{"compound": "SiO2 on Si(001)", "system": "Si dangling bond (backed by three Si, a centre of the Pb family) near the interface, 0.9 Å into the Si from interface 1, total charge -1, reaction: Si-H + H in a bond of the channel → bare Si + H2", "method": "HSE06 + transition-state theory with a kT/h prefactor", "remark": "one path at one site in one model; the bonds that change differ from those named; the reactants have a lower arrangement; this method missed its lab check", "log10 k_f (k_f in s⁻¹, ZPE-corrected) at 125 °C": 8.9, "log10 k_f (k_f in s⁻¹, ZPE-corrected) at 400 °C": 10.8}